{"formula": "Pt2Pd3", "sg": "I4/mmm", "case": "(110) biaxial strain, ε = +1%", "xc": "EAM (force field)", "elastic strain energy [meV per atom]": 1.738, "direction-averaged in-plane stress σ_ip (positive for tension) [GPa]": 1.839}
{"formula": "Ta2NbGa2", "sg": "P4/mbm", "xc": "HSE06", "remark": "without LO-TO splitting", "maximum zone-center phonon frequency (no LO-TO splitting) [cm-1]": 309}